Calculated properties

Ni7LiCu4 [Pmm2] by optB88-vdW → net spin moment 0.17 Bohr magnetons per atom
Co3Pt [I4/mmm], -4.5% uniaxial strain along [001], other dimensions held by AM05 → net spin moment 1.38 Bohr magnetons per atom
TlCdCrI6 [P312] by rMS-RPBEl → net spin moment 0.33 Bohr magnetons per atom
CrIr7 [Fm-3m] by r²SCAN → net spin moment 0.25 Bohr magnetons per atom
Fe5Ni4Si3 [Imm2], Imm2 order with 83% unlike pairs by HSE06 → net spin moment 1.17 Bohr magnetons per atom
Mn2NpSi2 [I4/mmm] by r²SCAN → net spin moment 1.77 Bohr magnetons per atom
CoCr3 [Cmcm] by PBEsol (remark: doubtful) → net spin moment 0.69 Bohr magnetons per atom
UCo2Ge2 [P4/mmm] by PBEsol (remark: doubtful) → net spin moment 0.26 Bohr magnetons per atom
Mn2AlB2 MAB phase [Cmmm] by LDA → net spin moment 0.12 Bohr magnetons per atom
As4Nb3Te4V [C2], at 8 GPa by PBEsol → net spin moment 0.00 Bohr magnetons per atom
CoW5 [Cmmm] by r²SCAN → net spin moment 0.36 Bohr magnetons per atom
Zr4CrN5 [R-3m] by WC → net spin moment 0.20 Bohr magnetons per atom
MnFe2Ga [P4/mmm] by PBEsol (remark: not the ground state) → net spin moment 1.17 Bohr magnetons per atom
CoMnNiV [Pmmm] by LDA → net spin moment 0.27 Bohr magnetons per atom
C6H14Cl4CoAs2 [P2_1/c] by B1WC → net spin moment 0.11 Bohr magnetons per atom
L12 triiron aluminide [Pm-3m] by HSE06 → net spin moment 1.92 Bohr magnetons per atom [experimental value: Fe3Al (Fm-3m): saturation moment per atom = 1.3 μB]
Fe4CoNi2 [Fmm2], +3% biaxial strain in the (001) plane by HSE06 → net spin moment 2.16 Bohr magnetons per atom
bcc nickel by r²SCAN → net spin moment 0.61 Bohr magnetons per atom [experimental value: Ni (bcc, Im-3m): saturation moment per atom = 0.52 μB (film, grown on GaAs(100), thickness up to 3.5 nm)]
Fe2Si2U [I4/mmm], +1.5% biaxial strain in the (001) plane by PBEsol+SOC → net spin moment 0.03 Bohr magnetons per atom
Cs2NaFeBr6 [Fm-3m] by r²SCAN (remark: not the ground state) → net spin moment 0.50 Bohr magnetons per atom
CoMnRu3 [I4mm], on the lattice of MnFe3Co by HSE06 → net spin moment 1.19 Bohr magnetons per atom
Fe3Ir [P4/mmm] by r²SCAN → net spin moment 2.42 Bohr magnetons per atom
Al3Cu2Gd [P6/mmm] by PBEsol+U → net spin moment 1.19 Bohr magnetons per atom
AgCu2F8Sc [I-4] by SCAN+rVV10 → net spin moment 0.17 Bohr magnetons per atom
Pb2FeTaO6 [P4/mmm] by WC (remark: not the ground state) → net spin moment 0.40 Bohr magnetons per atom
FeO6Sc3 [Cmc2_1], spins alternating (001) planes by HSE06 → net spin moment 0.00 Bohr magnetons per atom
Na2AuCoO4 [Pm] by LMBJ → net spin moment 0.00 Bohr magnetons per atom
ScCr2B6 [P6/mmm] by PBEsol → net spin moment 0.22 Bohr magnetons per atom
NiCN2 [Cmcm] by HSE06 → net spin moment 0.00 Bohr magnetons per atom
BC3Co8 [C2/m], spins ferromagnetic by SCAN+rVV10 (remark: doubtful) → net spin moment 0.38 Bohr magnetons per atom
Ni2P2U [I4/mmm], +0.75% uniaxial strain along [110] by PBEsol+SOC → net spin moment 0.28 Bohr magnetons per atom
molybdenum diphosphide [Pa-3] by vdW-DF-cx → net spin moment 0.60 Bohr magnetons per atom